Computed values

C4 Mo1 Ti1 Zr2 (No. 160), boron at the carbon position (BC) (next to 3 Mo and 3 Zr), 1 of 16 replaced
functional: DFT-r2SCAN
near-Fermi-level density of states (DOS, window half-width ≈ 0.4 eV): 0.248 states/eV per atom

Cs1 Na1 O3 Ti1 (No. 63), bromine at the oxygen position (BrO) (6-fold site), 1 of 24 replaced
functional: DFT-r2SCAN
substitution energy E<sub>sub</sub>: 3.72 eV